Computed values

Crystal; Symmetry; Functional; Result
NaLa2CuS4; Cmcm; r2SCAN+rVV10; barycentre of the filled part of the S 3p band referenced to the valence band edge E_v -2.41 eV
orthorhombic La₂SeS₂; Cmc2₁; r2SCAN+rVV10; barycentre of the filled part of the S 3p band referenced to the valence band edge E_v -2.35 eV
triclinic KTeI₃; P1; r2SCAN+rVV10; barycentre of the filled part of the I 5p band referenced to the valence band edge E_v -1.63 eV
monoclinic SnCr₂Tl₂Se₆; C2/m; r2SCAN+rVV10; "barycentre of the filled part of the Sn 5s band referenced to the valence band edge E_v -8.02 eV; Sn 5p PDOS per atom integrated over occupied states 2.0; Se 4p PDOS per atom integrated over occupied states 4.6; barycentre of the filled part of the Se 4p band referenced to the valence band edge E_v -2.84 eV"
Na2ZnGe2Se6; I4/mcm; r2SCAN+rVV10; barycentre of the filled part of the Se 4p band referenced to the valence band edge E_v -2.00 eV
orthorhombic AgYCaTe₂Se; Cmcm; r2SCAN+rVV10; "barycentre of the filled part of the Te 5p band referenced to the valence band edge E_v -2.31 eV; Se 4p PDOS per atom integrated over occupied states 5.0; barycentre of the filled part of the Se 4p band referenced to the valence band edge E_v -3.08 eV"
K2Cu2HfSe4; C2/m; DFT-r2SCAN; barycentre of the filled part of the Se 4p band referenced to the valence band edge E_v -3.68 eV
orthorhombic PaCuRbSe₃; Cmcm; r2SCAN+rVV10; "barycentre of the filled part of the Pa 5f band referenced to the valence band edge E_v -1.03 eV; Se 4p PDOS per atom integrated over occupied states 4.6; barycentre of the filled part of the Se 4p band referenced to the valence band edge E_v -3.50 eV"